Si substituting for Hf paired with an O vacancy at the 180° domain wall on (010) in polar orthorhombic (Pca2₁) HfO2, Pbca-like wall with tetragonal mode reversed and polar layers in registry, q = 0, defect pair at (0, 0, 0) and (0.25, -0.25, 0.25) in the nonpolar parent cell, 3-fold coordinated O site, one pair per 53 Å² of wall | HSE06 on r2SCAN+rVV10 geometries (remark: not checked against measurements) | binding energy of the defect to the domain wall, positive for attraction: -0.021 eV | magnitude of the defect energy difference between the two domains: 0.000 eV
amorphous indium-zinc oxide (5:1 In:Zn), O atom (bonded to 2 In and 2 Zn at 1.95 to 2.16 Å), defect-free, melt-quenched sample 2 | r2SCAN (remark: such values missed their lab check; a learned potential made the glass) | electric quadrupole coupling constant C_Q of the O-17 nucleus: -3.53 MHz | quadrupolar asymmetry parameter η_Q: 0.70
hexagonal molybdenum monophosphide (MoP) (space group P-6m2, No. 187), unsupported (0001) film with a thickness of 0.8 nm, made, 5-atomic-layer slab, P termination on both surfaces, 300 K, current ∥ [1-100] | RPBE on rescaled r2SCAN geometries (remark: not checked against measurements) | width-normalized ballistic conductance: 8.19 G₀/nm | conductance per unit cross-section in the ballistic limit: 0.793 ×10¹⁵ S/m² | bulk-normalized ballistic conductance per area: 1.33 | σ/σ_bulk (same constant τ): 0.586
monoclinic ZrO2, space group P21/c, with Ce substituted on 6.25% of the cation sublattice, in-plane cell vectors of the polar phase's (111) plane scaled by +1% biaxial strain, own orientation of lowest energy, one special quasi-random Zr30Ce2O64 cell | r2SCAN+rVV10 | volume per cation site: 33.98 Å3 | σ_∥ (mean in-plane stress, tensile positive): -4.2 GPa
pristine Ru(0001), tetrakis(tert-butoxo)hafnium adsorbed on a full inhibitor layer of butanal (bound by butanal → C4H7O* + ½ H2; 3.8 per nm²), less one molecule per cell,, cell footprint 1.57 nm², gas pressure set to 10 Pa | transition-state theory on rev-vdW-DF2//r2SCAN+rVV10 (remark: not checked against measurements; the inhibitors move aside, over an unknown barrier; with estimated vibrations) | log10 of the equilibrium site occupancy (fraction of sites) by the intact molecule at 250 °C, neglecting reactions: -8.3
amorphous phase of In-Ga-Zn-O with 1:3:6 cation stoichiometry, O atom (bonded to 2 Ga and 1 Zn; 2.88 Å from the defect) at an O vacancy holding two H (charge +2; as one H on metal and a hydroxyl; the missing O was bonded to 1 In, 1 Ga and 1 Zn; nearest metals Ga at 2.1 Å, Zn at 2.5 Å, In at 2.7 Å, Zn at 3.3 Å and Ga at 3.5 Å) | LAK on r2SCAN geometries (remark: such values missed their lab check; a learned potential made the glass) | electric quadrupole coupling constant C_Q of the O-17 nucleus: 4.71 MHz
bare RuAl(110), surface Ru atom (bonded to H, 6 Al and 4 Ru, and to C and Zn of the adsorbate; 0.2 Å above the adsorbate-free surface's top heavy atom; one of 2 alike) beside intact adsorbed ZnEt2, coverage 1.00 per nm² | r2SCAN ΔSCF on r2SCAN+rVV10 geometries (remark: its lab check passed, but had no case like this; at best metastable, as a reacted form is lower) | binding energy offset of the ruthenium 3d5/2 photoemission peak from the substrate's own peak: 0.29 eV | Ru 3d5/2 BE shift from the substrate line (initial-state part only): 0.39 eV | Ru 3d5/2 XPS shift due to final-state effects, measured from the substrate's own peak: -0.10 eV
theta-copper dialuminide (space group I4/mcm, No. 140), germanium incorporated on the aluminum sublattice (GeAl) | RPBE (remark: not checked against measurements) | relaxation volume ΔV_rel: 1.4 Å3 | dE_f/dε for biaxial strain in the (001) plane, tension positive: 9 meV/% | formation energy change per unit tensile strain under [100] uniaxial stress: 3 meV/%
amorphous InGaZnO4 generated with a cooling rate of 3 K/ps, H atom (neighbours Zn at 1.67 Å (which has 4 O), Zn at 1.71 Å (3 O); nearest O at 2.26 and 2.35 Å) with the most spin in its sphere at interstitial H (charge 0; as H on metal; nearest metals Zn at 1.7 Å, Zn at 1.7 Å, Ga at 2.8 Å, In at 3.1 Å and In at 3.2 Å) | HSE06 on r2SCAN geometries (remark: a learned potential made the glass; the structure isn't a minimum in HSE06; this form is never the stable one in HSE06) | isotropic hyperfine constant A_iso of ¹H: 767 MHz | ¹H hyperfine coupling tensor principal component (smallest in magnitude): 764 MHz | principal value of A(¹H) with the second-largest magnitude: 766 MHz | principal hyperfine parameter A_ii of ¹H (largest in magnitude): 772 MHz
rs-MgO (16-f.u. supercell, 2 Mg replaced with Be), one quasi-random cell, (111) film clamped to the lattice of NbN, space group P1, pseudocubic axes a ≤ b ≤ c | PBEsol (remark: the same calculation in r2SCAN+rVV10 missed its lab check; r2SCAN+rVV10 missed a lab check of how strain shifts anatase's soft mode) | soft-mode frequency ω_s in the a direction: 383 cm⁻¹ | soft-mode frequency along the b axis: 369 cm⁻¹ | ω_soft (E ∥ c): 298 cm⁻¹ | soft-mode fraction of the ionic dielectric constant along a: 0.08 | soft-mode dielectric strength normalised to the sum over all polar phonons (E ∥ b): 0.09 | soft-mode fraction of the ionic dielectric constant along c: 0.10
wurtzite gallium mononitride (space group P63mc, No. 186), defect pair of fluorine at an interstitial site and aluminum incorporated on the gallium sublattice (F_i–Al_Ga), charge +1, Cs symmetry, local vibrational mode: the 3rd highest of 7, mainly a stretch of N-F | PBEsol at r2SCAN's lattice (remark: may lie within the host's longitudinal optical band) | mode frequency (harmonic): 732 cm⁻¹
B2 YAu (space group Pm-3m) | PBEsol + Boltzmann transport with electron-phonon scattering (remark: the same calculation in r2SCAN missed its lab check on Hall coefficients for a constant mean free path) | ordinary low-field Hall coefficient R_H at 295 K (negative for electrons): 0.706 ×10⁻¹⁰ m³/C | Hall mobility limited by electron-phonon scattering at T = 295 K: 2.5 cm²/(V s)